First-principles data

Nb2Mo3S7Se3, 2D form by HISS (remark: doubtful) -> IP 6.55 eV
HfTiTaPd (space group P4mm), (110) surface, 11.4 Å film by HISS (remark: doubtful: it includes the strain energy of another functional's geometry) -> E_surf 2.15 J/m^2
TiIn3 (space group I4/mmm), (100) surface plane, 4.2 Å film by HISS -> calculated E_gap 0.00 eV
Ba3SrPt3 (space group R-3), neutral native Sr interstitial, 28-atom cell, from the pure elements by r2SCAN -> formation energy E_f -0.82 eV
ordered Ge1.5Si2.5C3 (space group P1), C-site B (site 6 of 6), 1 in 12 by r2SCAN (remark: doubtful) -> substitution energy -0.38 eV
MgZn5S4Se2 (space group Cm), Zn-site Cu (site 4 of 5), 1 in 10 by r2SCAN -> substitution energy 1.84 eV
Pt2SSe3, neutral Se vacancy (site 2 of 6) in a sheet, 36-atom cell, from the pure elements by HSE06 -> formation energy E_f 2.03 eV
ScIn3GaN5 (space group R3m), (11-20) surface plane, 5.2 Å film by AM05 -> IP 4.38 eV